{"compound": "orthorhombic PdY", "space_group": "Cmcm", "system": "J ∥ [001] on (110), single crystal, Fuchs-Sondheimer-type diffuse surfaces with p = 0", "method": "r2SCAN + a Boltzmann size-effect model", "remark": "not checked against measurements; its bulk resistivity comes from a calculation that missed its lab check", "295 K resistivity of a square nanowire, 5 nm × 5 nm cross-section [μΩ·cm]": 24.0, "295 K resistivity of a square nanowire, 10 nm × 10 nm cross-section [μΩ·cm]": 17.3, "295 K resistivity of a square nanowire, 20 nm × 20 nm cross-section [μΩ·cm]": 13.9}